When akimotoite (MgSiO3) (space group R-3) (pressurized to 3 GPa) is calculated with DFT (PBEsol), the bulk modulus B is 216 GPa. Experiment gives MgSiO3 (ilmenite, R-3) at ambient pressure a bulk modulus of 210 GPa.
We ran DFT (PBEsol) on MgZn3 (space group P63/mmc) and found that its bulk modulus B is 70 GPa.
When the platinum antimonide PtSb (space group P6_3/mmc) (using the NiSb cell parameters) is calculated with r2SCAN meta-GGA, the bulk modulus B is 347 GPa.
We ran DFT-LDA on the barium strontium oxide BaSr3O4 (space group Pm-3m) and found that its bulk modulus B is 98 GPa.